1. gas-phase dissociative ionization e⁻ + GaMe3(NHMe2) → GaMe3 + HNMe2⁺ + 2 e⁻: PBE0-D3(BJ)//ωB97X-D3(BJ) (remark: not checked against measurements) minimum energy thermochemically required for the reaction at 0 K 8.87 eV
2. Dy-substituted wurtzite AlN (4.17% cation-site substitution), stress-free, Al46Dy2N48 SQS supercell, one configuration: PBEsol (remark: the same calculation in r2SCAN+rVV10 missed its lab check) ε∞ (E ⊥ c) 4.71, optical dielectric constant along the c-axis 4.92
3. polar orthorhombic (Pca21) HfO2 with Mn on 9.38% of the cation sites and compensating vacancies on 4.69% of the O sites, stress-free, one quasi-random Hf29Mn3O61 cell, uniform polarization reversal with the polar and spacer layers swapping roles: r2SCAN+rVV10 (remark: the polar phase is strongly distorted) average displacement of the anions with respect to the cations 0.423 Å, effective charge per anion over the polarisation reversal path -1.96 e
4. SiF2CH3* → CH3* + SiF2* on the Si-terminated (10-11) surface of hexagonal MoSi2: rev-vdW-DF2 (remark: this method missed its lab check) forward activation barrier from the adsorbed reactant 0.47 eV
5. Ru(0001), with a full layer of H in fcc hollows, bis(ethylcyclopentadienyl)ruthenium adsorbed, 1.01 nm² cell, gas at 10 Pa: transition-state theory on rev-vdW-DF2//r2SCAN+rVV10 (remark: not checked against measurements; another reaction may be faster) log10 of the equilibrium site occupancy (fraction of sites) by the intact molecule at 250 °C, neglecting reactions -5.6
6. Cu (111), bare, reaction C2H3O2* + NH3 → AcOH + NH2* at a full inhibitor layer of acetic acid (bound by AcOH → C2H3O2* + ½ H2; 6.7 per nm²), 1.48 nm² surface unit cell, gas-phase pressure of 10 Pa: transition-state theory on optB88-vdW//r2SCAN+rVV10 (remark: r2SCAN+rVV10 missed its lab check on layers' densities and losses; includes a rearrangement of the surface; other bonds change too) log10 of the net rate per site in s⁻¹ at 150 °C, ignoring competing reactions -5.2, log10 of the net rate per site in s⁻¹ at 250 °C, ignoring competing reactions -3.9, log10 of the net rate per site in s⁻¹ at 350 °C, ignoring competing reactions -3.1, log10 of the net rate per site in s⁻¹ at 450 °C, ignoring competing reactions -2.6
7. Pd2Zn (Pnma): r2SCAN+rVV10//rev-vdW-DF2 (remark: not checked against measurements; counts from a falsely ferromagnetic state of an element) ΔE_f -0.5 eV atom⁻¹
8. hydrogenated amorphous silicon nitride (a-SiN:H, 20 at.% H, Si44N62H26 supercell), one He atom: transition-state theory on r2SCAN on r2SCAN+rVV10 geometries (remark: not checked against measurements; the glass is a bond-switching model; uncertain by an order of magnitude or more; a real film may be far more permeable) log10 permeability in mol/(m s Pa) at 25 °C (dilute-gas limit, median of 5 cells) -26.5, log10 permeability in mol/(m s Pa) at 200 °C (dilute-gas limit, median of 5 cells) -21.7, log10 permeability in mol/(m s Pa) at 400 °C (dilute-gas limit, median of 5 cells) -19.2
9. rutile GeO2, Vac_O-mediated F_O diffusion, path: the lowest for long-range travel along one line, charge +3: PBEsol (remark: the pair may not be bound; not checked against measurements) migration barrier E_m 1.62 eV
10. hydroxylated (0001) surface of α-Al2O3 with a bridging OH density of 15.3 nm⁻², surface O atom (bonded to 2 Al, and to Ir of the adsorbate; accepting an H bond from O; 0.1 Å below the adsorbate-free surface's top heavy atom) beside the adsorbed product of the step O-H* + Ir(acac)3 → O-Ir(acac)2* + Hacac, 0.73 nm⁻² coverage: PBEsol ΔSCF on r2SCAN+rVV10 geometries (remark: its lab check passed, but had no case like this; the product may have lower forms) O 1s BE (vs. E_vac of the adsorbate-free surface, one-point calibration to experiment) 533.66 eV, binding energy offset of the oxygen 1s photoemission peak from the substrate's own peak -0.68 eV
11. freestanding 6-cation-layer (-201) slab cleaved from bulk C2/m β-Ga2O3, indexed on a 12.2 × 3.0 × 5.8 Å cell, 2×1 cell, with 1 × (3 O replaced by 2 N) on each face per 45 Å² cell: one-shot HSE06 on r2SCAN+rVV10 orbitals and geometries (remark: this method missed its lab check; the k-mesh can miss a band edge) ionization energy from the bulk VBM averaged over both surfaces 8.39 eV
12. gas-phase reaction InMe3(NCMe) → InMe3 + MeCN, NCMe: acetonitrile: a collision-limit estimate on ωB97M-V//PBE0-D3(BJ) (remark: not checked against measurements) upper bound on log10(k∞/s⁻¹) at 200 °C 12.2, upper bound on log10(k∞/s⁻¹) at 300 °C 13.0
13. 4H-SiC (P6_3mc), oxygen incorporated on the carbon sublattice paired with oxygen incorporated on the carbon sublattice (O_C–O_C), 4H polytype, charge 0, on the C site with 4 Si at 1.88 to 1.90 Å, atom: O with 2 Si at 1.67 to 1.72 Å, part of the defect: r2SCAN ΔSCF (remark: such values missed their lab check) O 1s core-level binding energy shift relative to substitutional O on the C site in charge state +2 -3.02 eV, initial-state component of the O 1s XPS chemical shift, referenced to oxygen substituting for carbon in the +2 charge state -3.47 eV, core-hole screening contribution to the O 1s binding-energy shift with respect to substitutional O_C with charge +2 0.45 eV
14. La-substituted wurtzite GaN (33.3% cation-site substitution), (0001)-oriented film at -3% biaxial strain, single Ga32La16N48 special quasirandom structure: r²SCAN (remark: not checked against measurements) ε_11^S (static, ⊥ c) 17.25, static relative permittivity ε_r along c at constant strain 20.25
15. CH3CH(CH2)CH2* → CH3C(CH2)CH2* + H* on Al/Ir-terminated IrAl(110): r2SCAN+rVV10//rev-vdW-DF2 (remark: not checked against measurements) ΔE_rxn (species adsorbed separately) -0.73 eV
16. gaseous MnS⁺, quintet, cation of: manganese monosulfide: ωB97X-D3(BJ) Hirshfeld charge on Mn 0.95 e, Hirshfeld charge on S 0.04 e, Hirshfeld atomic spin population of manganese 4.68, Hirshfeld atomic spin population of sulfur -0.68
17. Si0.5Ge0.5(100)(2×1) with one H per dimer atom, etch step (*Ge)2(*SiH)GeH + HF(g) + H2O(g) → (*Ge)2(*SiH)GeF + H2(g) + H2O(g) (HF replacing H, with H2O as the proton's relay), 1.22 nm² supercell: HSE06-D3(BJ)//r2SCAN+rVV10 (remark: not checked against measurements; one random arrangement of the alloy) ΔE_co-ads of the two molecules prior to reaction (negative means binding) -0.68 eV, reaction energy from the separated reactants to the separated products -0.21 eV, reaction energy from the separated reactants to the adsorbed products, before desorption -0.68 eV, energy to desorb both gaseous products 0.47 eV
18. Al2Lu (Fd-3m), randomly placed Al vacancies, 5.9 per 100 lattice sites, or 9% of the Al sites, atoms at rest, averaged over directions: r2SCAN + Kubo-Greenwood on PBEsol geometries (remark: not checked against measurements) residual (zero-temperature) resistivity 82.3 μΩ cm, specific residual resistivity of the defects ρ_0/c 14 μΩ cm per % of sites
19. fluorine substituting for oxygen in amorphous indium gallium zinc oxide (In:Ga:Zn = 1:3:2), averaged over 4 sites with the defect anion coordinated by 1 Ga and 1 Zn, E_F at the CBM, referenced to ½F2 and ½O2: HSE06 (remark: a learned potential made the glass; not checked against measurements; some of its traps are shallow in r2SCAN, and may ionise in a larger cell) defect formation energy, q = -1 0.64 eV
20. slab of Pca2_1 Hf0.5Zr0.5O2(001) in contact on both sides with the Si face of short-circuited CoSi2(001) electrodes, t = 16 cation layers, ordered alloy, fluorite CoSi2 strain-matched to the film, abrupt monodomain model, P = 0 for cubic fluorite: RPBE on r2SCAN+rVV10 geometries (remark: the same calculation in r2SCAN+rVV10 missed its lab check; the electrode is strained by up to 5.1%; includes any change in the interface's bonding) ferroelectric modulation of the electron barrier height (polarisation away from minus towards the electrode) 0.02 eV
21. amorphous In-Ga oxide (In:Ga = 1:1), Ga atom (bonded to 5 O at 1.85 to 2.18 Å), defect-free, quenched sample 2: LAK on r2SCAN geometries (remark: such values missed their lab check; a learned potential made the glass; the sign means little, as η is near 1) nuclear quadrupole coupling constant C_Q of ⁷¹Ga -21.7 MHz
22. the gas-phase dissociation ZrCl(OH) → Zr(OH) + Cl: PBE0-D3(BJ)//ωB97X-D3(BJ) (remark: not checked against measurements; a ground state's spin is unsure) dissociation energy at 0 K 5.37 eV
23. InGaZnO4 in the amorphous phase, 24 In atoms, defect-free quenched configuration #2: LAK on r2SCAN geometries (remark: such values missed their lab check, which had only other elements; a learned potential made the glass) average absolute nuclear quadrupole coupling constant C_Q of ¹¹⁵In across all sites 186 MHz, mean absolute ¹¹⁵In C_Q of the 12 InO5 sites 218 MHz, mean absolute ¹¹⁵In C_Q of the 12 InO6 sites 154 MHz
24. gaseous BCl2(OtBu)⁻, doublet, anion of: (tert-butoxy)dichloroborane: ωB97X-D3(BJ) (remark: the ion is at best metastable) OtBu Hirshfeld spin population 0.18